First-principles data

With r2SCAN meta-GGA, we obtain for NaAu4Cd2(110) in I4/mmm, no. 139 a surface energy σ of 0.72 J/m². With r2SCAN meta-GGA, we obtain for the (20-1) surface of WGeAs in C2/m a surface energy σ of 1.34 J/m². Calculations on NaSr2Nb2O7(001) in I4/mmm, no. 139 with r2SCAN meta-GGA yield a surface energy σ of 0.78 J/m². Calculations on wurtzite magnesium telluride(11-20) in P63mc, no. 186 with r2SCAN meta-GGA yield a surface energy σ of 0.35 J/m². Calculations on the (001) surface of Zr2Ni3 in Cmcm (no spin) with r2SCAN meta-GGA yield a surface energy σ of 1.71 J/m². Calculations on Cd2In2O5(01-15) in R3m, no. 160 with r2SCAN meta-GGA yield a surface energy σ of 0.98 J/m². Calculations on the (211) surface of TiRh4 in I4/m with r2SCAN meta-GGA yield a surface energy σ of 2.61 J/m². Calculations on NaSi2N3(110) in Cmc21, no. 36 with r2SCAN meta-GGA yield a surface energy σ of 1.56 J/m². Calculations on PrIrI(0001) in P-3m1, no. 164 with r2SCAN+rVV10 yield a surface energy σ of 0.11 J/m². Calculations on Hg2InBi5(130) in Cm, no. 8 with r2SCAN+rVV10 (remark: perhaps lowered by a distortion) yield a surface energy σ of 0.46 J/m². Calculations on Co3Pb5Si(110) in C2/m, no. 12 with r2SCAN meta-GGA yield a surface energy σ of 0.64 J/m². Calculations on strontium lutetium oxide(101) in Pnma, no. 62 with r2SCAN meta-GGA yield a surface energy σ of 1.43 J/m². Calculations on Rb3AuSn4(110) in Pmmn, no. 59 with r2SCAN meta-GGA yield a surface energy σ of 0.20 J/m². Calculations on the (310) surface of antiperovskite Mn3SnN in Pm-3m with r2SCAN meta-GGA yield a surface energy σ of 1.04 J/m². With r2SCAN+rVV10, we obtain for La2ZnBi4(001) in P-4m2, no. 115 a surface energy σ of 0.95 J/m². With r2SCAN meta-GGA, we obtain for the (310) surface of Cd2SiO4 in Pnma a surface energy σ of 0.77 J/m². Calculations on In3AsS3(001) in Cm, no. 8 with r2SCAN meta-GGA (remark: perhaps lowered by a distortion) yield a surface energy σ of 0.48 J/m². With r2SCAN+rVV10, we obtain for Ca2Fe7O11(20-3) in C2/m, no. 12 a surface energy σ of 1.76 J/m². With r2SCAN+rVV10, we obtain for RbNa2Bi(111) in Pmmn, no. 59 a surface energy σ of 0.33 J/m². Calculations on the (130) surface of Ti2Ge3Si in C2221 with r2SCAN meta-GGA yield a surface energy σ of 1.43 J/m². Calculations on CaPb23O24(001) in Amm2, no. 38 with r2SCAN+rVV10 yield a surface energy σ of 0.20 J/m². Calculations on TbFeSi2(010) in P21/m, no. 11 with r2SCAN meta-GGA yield a surface energy σ of 1.44 J/m². Calculations on Fe6AlGe(11-26) in R-3m, no. 166 with r2SCAN meta-GGA yield a surface energy σ of 2.11 J/m². Calculations on CaGa4O7(201) in C2/c, no. 15 with r2SCAN meta-GGA yield a surface energy σ of 1.20 J/m².